orthorhombic WMo3S8 (space group Pmm2, orthorhombic), V_Mo^0 center (site 1 of 3), 24-site supercell / LDA (remark: doubtful: the moment doesn't fit the electron count, so bands are partly filled on this k-mesh) / net spin moment of the cell: 1.699 μB / largest spin moment on one atom: 0.238 μB
trigonal InGa3Se3S (space group P3m1, trigonal), Pb_In center, 1 of 4 replaced / LDA (remark: doubtful: the moment doesn't fit the electron count, so bands are partly filled on this k-mesh) / net spin moment of the cell: 0.577 μB / largest spin moment on one atom: 0.097 μB